DFT results

- V3Se4 (C2/m): r²SCAN Se–neighbour distance averaged over the 4 closest atoms 2.533 Å